DFT (LDA) run on ordered Zr0.5Ti0.5N (space group R-3m), neutral O interstitial (O_i), simulation box of 28 atoms finished: average DOS within approximately ±0.4 eV of the Fermi level = 0.351 states/eV per atom
DFT (r2SCAN) run on B4N3P (11-20) (space group P3m1), 6.7 Å thick layer finished: ionization energy = 4.81 eV
DFT (LDA) run on cesium calcium hydride (CsCaH3) (space group R-3m), neutral H vacancy (V_H), biaxial ε∥ = -1%, (111) plane in the ordered lattice's basis, cell size 45 atoms finished: average nearest-neighbor outward relaxation at the defect site = 0.026 Å, largest host-atom relaxation distance = 0.051 Å
SevenNet-0 (machine-learned potential) run on tetragonal lead tungstate (001), 9.0 Å thick layer finished: surface energy = 0.25 J m⁻²
PBEsol+D3(BJ) run on rhombohedral bismuth triiodide, freestanding sheet, layer number N = 1 finished: CBM depth below vacuum = 3.99 eV
DFT (r2SCAN) run on zeta′-Au5Sn finished: average DOS within approximately ±0.4 eV of the Fermi level = 0.259 states/eV per atom
DFT (r2SCAN) run on Ni2TlS2 (space group I4/mmm) finished: average DOS within approximately ±0.2 eV of the Fermi level = 0.859 states/eV per atom
DFT (LDA) run on HfZr2TiSe8 (space group P2/m), freestanding sheet, 2-layer stack finished: ionization energy = 5.65 eV